DFT results

hexafluoroethane (131̄) (C2/m) by r2SCAN+D4 → E_surf 0.07 J/m^2
V₂InO₆ (C2/m) by HSE → net magnetic moment μ 0.00 μB per atom
ZrPdSn (F-43m), (310) surface by r²SCAN → E_surf 1.85 J/m^2
MnCoN₂ (R3̄m) by r2SCAN+DMFT at 600 K → share of the density of states projected onto magnetic ions at the poorer gap edge in dynamical mean-field theory (0 if there is no gap or a wide band sets it) 0.00 %
Tl2O3 (Ia-3) by HSE → calculated lowest direct bandgap 0.22 eV [measured: band gap 1.4 eV]
Co2B (I4/mcm) by r²SCAN → bulk modulus B 281 GPa
RhCa₂O₄ (Cmce) by r²SCAN (remark: the magnetic order is undecided) → maximum on-site magnetic moment 0.52 Bohr magnetons, μ_0M_s 0.13 T, magnitude of the spin polarization at the Fermi level 100 %, FM stabilisation energy against the most favourable competing order 1 meV per magnetic atom
Ti2Mn4Al3 (I4/mmm), double counting: fixed, bands: pbesol, kelvin: 600 by PBEsol+DMFT at 600 K with a fixed double counting, paramagnetic → calculated paramagnetic-phase band gap from dynamical mean-field theory 0.0 eV, largest screened local moment along one axis from paramagnetic DMFT 2.00 Bohr magnetons, highest DMFT-calculated instantaneous local moment along the quantization axis 2.69 Bohr magnetons
A15 Mo₃Ge (210) by r²SCAN → WF 4.42 eV
full-Heusler SnMnCu₂ by r²SCAN → net magnetic moment μ 1.03 μB per atom [measured: saturation moment per atom 1.03 μB (L2_1)]
SnBa (Cmcm) by r²SCAN → bulk modulus B 30 GPa
Sr3SnCl8 (Pm) by r2SCAN+rVV10 → net magnetic moment μ 0.00 μB per atom